one Ca atom on a free-standing 1H-MoTe2 monolayer with a top-bottom Te vacancy pair at the closest possible separation was studied in HSE06+rVV10 on r2SCAN+rVV10 geometries (remark: not checked against measurements; assumes that the spin changes freely; leaving the opening costs more), where its through-plane migration barrier across the sheet from the landing site equals 0.79 eV.
Within RPBE//rev-vdW-DF2, the reaction Rh(C2H4)2(Cp)* → Rh(cyclo[CCHCHCHCH])(C2H4)2* + H* on Rh(211) precovered with 1.7 (Cp) per nm² (1.78 nm² cell) (remark: the layer rearranges into a higher form than its reference, and a lower one may exist; an adsorbate's ring lies on the surface, and has nearly left its metal; an adsorbed state may be short-lived; the search may have missed a lower arrangement of the layer; the reactant is unbound in this method, so this means little) is found to have a transition-state energy relative to the adsorbed reactant of 0.91 eV.
Within r2SCAN with HSE06 band edges, Ru on Ga's site in Ga7AlAs8 (F-43m) (an ordered alloy, on the 4a site with 4 As neighbours at a mean 2.46 Å) (remark: spin-orbit coupling matters here, and is left out; less sure for a partly filled d or f shell) is found to have an ε(0/1+) − Ev of 0.73 eV, an Ec − ε(0/1+) of 0.75 eV, an ε(1-/0) − Ev of 1.32 eV and an Ec − ε(1-/0) of 0.16 eV.
Within r2SCAN+rVV10, a single Hf atom adsorbed at an A-type, square-microfaceted step of Au(111) (remark: this method missed its lab check on metal adatoms; the adatom is metastable, as it's lower once it enters or rearranges the surface) is found to have an energy change on adsorbing a free atom at the step's foot (negative if bound) of -6.534 eV.
Within PBEsol, HfO2 (polar orthorhombic, No. 29) doped with Ga and V on 9.38% and 9.38% of the cation sites respectively (stress-free, one quasi-random Hf26Ga3V3O64 cell, single domain, axis 1 the long one and 3 along the polarization as counted from fluorite) (remark: not checked against measurements; functionals disagree widely) is found to have a piezoelectric stress constant e33 of -1.43 C/m².
the reaction MoCp(CO)2(NO)* → MoCp(CO)(NO)* + CO* on Mo(110) precovered with 4.6 NH per nm² (1.75 nm² cell) was studied in rev-vdW-DF2 (remark: this method missed its lab check on clean surfaces' barriers; an adsorbed state may be short-lived), where its transition-state energy relative to the adsorbed reactant equals 0.44 eV.
Within ωB97M-V/SMD//B3LYP-D4 with 12 explicit outer waters, the aqueous equilibrium [Sn(H3SiO4)(H2O)3]⁺ ⇌ [Sn(H3SiO4)(OH)(H2O)2] + H⁺ (ligand, in any protonation state: silicate) (remark: this method missed its lab check; the method's mean absolute error on like measurements is 1.6 log units) is found to have an acid dissociation constant (pKa) at 25 °C of 4.7 and a ΔG° of reaction at 25 °C of 27.0 kJ mol⁻¹.
a free-standing (-111) slab of monoclinic (P21/c) ZrO2 with 6 cation layers (bare, doped with 1 N for O and 1 F for O per 44 Å² cell, dopants in the outermost cation layer) was studied in one-shot HSE06 on r2SCAN+rVV10 orbitals and geometries (remark: not checked against measurements), where its energy of solution of N from HF and NH3, releasing H2O equals 0.848 eV per N.